DFT results

crystal, symmetry, system, functional, remark, result
DyFeSi, P4/nmm, compare: mixture, LDA, 4f levels left out, LDA equilibrium volume 16.50 A^3/atom; formation energy in the local density approximation -0.705 eV per atom
Ga7AlP8, F-43m, -, r²SCAN, -, net spin moment 0.0 μ_B/atom
As2O6Sr3, R-3c, -, r²SCAN, -, crystallographic density Dx 4.81 g/cm³; E_hull (compound itself excluded from the hull) -21 meV per atom; cohesive energy Ec 5.02 eV per atom
Cu5Sn4, P1, slab: large, r²SCAN, -, energy of hydrogen adsorption with the regularized-restored SCAN (r²SCAN) functional -0.12 eV; E_ads of CO (r2SCAN) -1.24 eV; atomic hydrogen adsorption energy minus CO adsorption energy from the r²SCAN meta-GGA 1.12 eV
TmTiGe, P4/nmm, -, r²SCAN, 4f moments left out, maximum atomic magnetic moment μ_max 0.71 μB; volume magnetization μ0M 0.10 T; Fermi-level spin polarization magnitude 34 %
MnO5Sn2, Cc, -, HSE06, -, calculated VBM–CBM gap 1.8 eV
Fe3Ge3Mn2, Cmcm, -, r²SCAN, the magnetic order is undecided, maximum atomic magnetic moment μ_max 3.47 μB; volume magnetization μ0M 1.46 T; Fermi-level spin polarization magnitude 34 %; energy advantage of parallel spin alignment over the best alternative arrangement 2 meV per magnetic atom
Cs3SbS4 (cesium tetrathioantimonate), Pnma, (021)-oriented surface, r2SCAN+rVV10, -, specific surface energy 0.3 J/m^2
Ag3LuS6Sb2(10-11) surface, R3, -, r2SCAN+rVV10, perhaps lowered by a distortion, specific surface energy 0.4 J/m^2
C4W9, R32, -, r²SCAN, -, formation energy from the elements 0.0 eV per atom
Cu2In2Li2NaS10Tl3, C2, "neutral Cu vacancy, Cu-rich", r²SCAN, -, formation energy E_f 1.4 eV
GaVO4 (gallium vanadate), Cmcm, -, r²SCAN, -, rigidity modulus 64 GPa; Young's modulus E 160 GPa
Ag3Cs2Cu3Ge8S24Si6, P2, -, HSE06, -, calculated VBM–CBM gap 3.1 eV
Ag15N32P15SiZn, P1, -, r2SCANh, -, calculated VBM–CBM gap 3.0 eV
Hf2Nb2C3As, P63/mmc, -, r²SCAN, -, net spin moment 0.0 μ_B/atom
N48OsW7Zr24, Cm, neutral N vacancy, r²SCAN, -, change in net spin moment caused by a single vacancy -1 μB